Calculated properties

With PBEsol, we obtain for perovskite BaTiO3 with 4 Sr for Ba and 4 Zr for Ti in 8 formula units (one quasi-random cell, stress-free, space group P1) (remark: not checked against measurements) a lowest optical phonon frequency ω(Γ) for the 40-atom cell with no LO-TO correction of 58 cm-1 and a highest optical phonon frequency at q = 0 (40-atom cell, no non-analytical correction) of 813 cm-1.
With PBEsol, we obtain for NaTaO3 crystallized in a perovskite lattice (+2% biaxially strained (001) film, Cm structure) (remark: not checked against measurements) a lowest optical phonon frequency ω(Γ) for the 20-atom cell with no LO-TO correction of 33 cm-1 and a highest optical phonon frequency at q = 0 (20-atom cell, no non-analytical correction) of 923 cm-1.
Calculations on Ruddlesden-Popper Sr5Ti4O13 with 1 Sr replaced by Pb per 2 formula units (unstressed P1 phase) with PBEsol (remark: not checked against measurements) yield a lowest optical phonon frequency ω(Γ) for the 44-atom cell with no LO-TO correction of 36 cm-1 and a highest optical phonon frequency at q = 0 (44-atom cell, no non-analytical correction) of 816 cm-1.
With PBEsol, we obtain for perovskite BaZrO3 with 1 Mg for Zr and 2 Ta for Zr in 8 formula units (lowest arrangement found, stress-free, space group P4/m) (remark: not checked against measurements) a lowest optical phonon frequency ω(Γ) for the 40-atom cell with no LO-TO correction of 46 cm-1 and a highest optical phonon frequency at q = 0 (40-atom cell, no non-analytical correction) of 810 cm-1.